Computed values

Fe3Co [Cmmm] by r²SCAN + SOC => magnetic anisotropy energy density 0.010 MJ/m³, magnetocrystalline anisotropy energy 0.0007 meV per magnetic atom
NiRhIrPt [P4mm, #99] by r²SCAN + SOC => magnetic anisotropy energy density -4.28 MJ/m³, magnetocrystalline anisotropy energy -1.4 meV per magnetic atom
CrMn4Al3 [P4/mmm, #123] by r²SCAN + SOC => magnetic anisotropy energy density 0.34 MJ/m³, magnetocrystalline anisotropy energy 0.047 meV per magnetic atom
Fe13Pt3 [Amm2, #38] by r²SCAN + SOC => magnetic anisotropy energy density 1.08 MJ/m³, magnetocrystalline anisotropy energy 0.11 meV per magnetic atom, magnetic anisotropy field HK 1.2 T, hardness parameter κ 0.53, theoretical limit of the magnetic energy product (BH)_max 975 kJ/m³